1. AlNiPdTi (F$\bar{4}$3m): GGA-PBEsol formation energy -0.67 eV per atom
2. Al$_{3}$Li$_{2}$NiY$_{3}$ (P$\bar{6}$2m): TM density of states within about 0.2 eV of the Fermi level 0.864 states/eV per atom, spin polarisation near the Fermi level -14.62 %, largest spin moment on one atom 0.131 μB
3. Rb$_{2}$TeO$_{3}$ (P321), ε$_{biax}$ = -0.75% in the (0001) plane: HSE calculated band gap 4.79 eV
4. Pt$_{3}$TiZr$_{2}$GeSi$_{2}$ (Imm2): r²SCAN (remark: doubtful) mean electron effective mass 0.79 electron masses
5. CdAs$_{2}$ (I4$_{1}$22), -2.4% uniaxial strain parallel to [110]: HSE calculated band gap 0.80 eV [expt.: unstrained CdAs2 (I4122): band gap 1.0 eV (298 K)]
6. SrVF6 (R-3m), on the lattice of BaVF6: r²SCAN-L largest spin moment on one atom 0.945 μB
7. NaGeO$_{6}$I (P312), -3% (0001) biaxial strain, out-of-plane dimension fixed: sX-LDA calculated smallest direct gap 6.183 eV, energy relative to the unstrained cell 30.26 meV/atom, mean in-plane stress, positive in tension -14.16 GPa
8. PtSrO$_{3}$ (Cmcm): PET-OMAD-S (machine-learned potential) volume 12.3 Å³ per atom
9. Cd3Zn4Te7 (R3m): r²SCAN hole mass (harmonic mean over directions) 0.275 m_e
10. Sc$_{3}$SiTe$_{2}$ (C2/m): LDA density of states within about 0.4 eV of the Fermi level 0.438 states/eV per atom
11. WNb2Si2 (P4/mbm): SOGGA11 density of states within about 0.2 eV of the Fermi level 0.568 states/eV per atom
12. ZrSrN$_{2}$ (R$\bar{3}$m), ε$_{biax}$ = +3.6% in the (0001) plane: HLE17 calculated band gap 0.90 eV
13. In$_{2}$Nb (P4/mmm): rVV10 volume 22.4 Å³ per atom
14. Bi$_{2}$Sr$_{2}$S$_{5}$ (C2/m): GGA-PBEsol mean electronic relative permittivity 9.664, long-wavelength refractive index (mean over directions) 3.109
15. SnMgCa (F$\bar{4}$3m): HSE calculated band gap 0.99 eV
16. Y3AgAl3Si2 (P-62m): HSE volume 19.9 Å³ per atom